ordered MgGe0.5Si0.5O3 (R3), neutral antisite Mg on the Si sublattice, supercell size: 40 atoms by DFT (r2SCAN) => total spin magnetic moment of the cell 2 μB, maximum site-projected spin moment 0.192 μB
Mg3F2Br4 (I4/mmm) by DFT (PBE) => lattice parameter a 7.846 angstrom, length of lattice vector c 7.641 angstrom, ρ_calc 3.040 g cm⁻³, mean nearest-neighbour distance 2.276 angstrom, closest atom–atom distance 1.910 angstrom
ReNbW2S8, 2D form by SCAN => EA 4.21 eV
ordered SnS1.5Se0.5 (C2/m) by r2SCAN+D3(BJ) => lattice parameter a 13.77 angstrom, b-axis lattice constant 3.703 angstrom, length of lattice vector c 12.81 angstrom, ρ_calc 4.762 g cm⁻³, mean nearest-neighbour distance 2.581 angstrom, angle β between the conventional lattice vectors a and c 118.2 degrees